Q: What does r²SCAN give for Ta₆MoPt [No. 139]?
A: The Ta 5d orbital occupancy per atom is 4.0, the occupied Ta 5d band centre relative to E_F is -2.23 eV, the Mo 4d orbital occupancy per atom is 5.5, the occupied Mo 4d band centre relative to E_F is -2.15 eV, the Pt 5d orbital occupancy per atom is 8.7 and the occupied Pt 5d band centre relative to E_F is -4.68 eV.

Task: estimate the r²SCAN result for ZrFe [Cmcm].
Answer: Zr 4d orbital occupancy per atom 3.2, occupied Zr 4d band centre relative to E_F -1.96 eV, Fe 3d orbital occupancy per atom 6.7 and occupied Fe 3d band centre relative to E_F -2.68 eV

Task: estimate the r²SCAN+rVV10 result for Sr2InBi5 [I4/mmm].
Answer: In 5s orbital occupancy per atom 1.6, occupied In 5s band centre relative to E_F -4.75 eV, In 5p orbital occupancy per atom 1.9, Bi 6s orbital occupancy per atom 1.9, occupied Bi 6s band centre relative to E_F -10.83 eV and Bi 6p orbital occupancy per atom 3.5

Q: What does r²SCAN+rVV10 give for CuTe₂Br [No. 14]?
A: The Br 4p orbital occupancy per atom is 5.6 and the VBM-referenced center of mass of the occupied Br 4p partial DOS is -3.01 eV.